DFT results

Formula, Space group, System, Method, Remark, Result, expt.
zinc-blende MgSe, -, "niobium substitutional on magnesium, 1/27 substitution", DD-r2SCANH, -, calculated widest gap in the density of states around E_F 1.658 eV; net spin magnetization integrated over the cell 3 Bohr magnetons; max. atomic spin moment m_s 2.015 Bohr magnetons, "undoped MgSe (zinc blende, F-43m): band gap 4.05 eV (300 K)"
zinc-blende CdTe, F-43m, "Ta substituting for Cd, 1 in 16", PBEsol, "doubtful: the moment doesn't fit the electron count, so bands are partly filled on this k-mesh", calculated widest gap in the density of states around E_F 0.841 eV; calculated energy of the lowest unoccupied state relative to the highest occupied state 0.000 eV, undoped CdTe (F-43m): band gap 1.5 eV (bulk)
Ca2Ga2O5, "Ima2, #46", "cobalt substitutional on gallium (4-fold site), 12.5% Co doping", GW (G₀W₀@r2SCAN), -, calculated widest gap in the density of states around E_F 2.093 eV; calculated energy of the lowest unoccupied state relative to the highest occupied state 2.093 eV, -
YBiO2I2, "P4mm, #99", -, HSE06+D3(BJ), -, calculated widest gap in the density of states around E_F 2.644 eV; calculated energy of the lowest unoccupied state relative to the highest occupied state 2.644 eV, -
Na2TlAs, "P21/m, #11", -, HSE06, -, calculated widest gap in the density of states around E_F 0.548 eV; calculated energy of the lowest unoccupied state relative to the highest occupied state 0.548 eV, -
LaAlGeO5, "C2/c, #15", "neutral oxygen vacancy defect (next to 2 Al), 32 atoms per supercell", HISS, -, calculated widest gap in the density of states around E_F 3.719 eV; calculated energy of the lowest unoccupied state relative to the highest occupied state 2.786 eV, -
SrSiO3, "Pm-3m, #221", -, SOGGA, -, calculated widest gap in the density of states around E_F 2.842 eV; calculated energy of the lowest unoccupied state relative to the highest occupied state 2.842 eV, -
BaCdP2O7, "P-1, #2", "neutral phosphorus vacancy defect (site 1 of 2), 44 atoms per supercell", r2SCAN+D3(BJ), -, calculated widest gap in the density of states around E_F 1.874 eV; calculated energy of the lowest unoccupied state relative to the highest occupied state 1.874 eV, -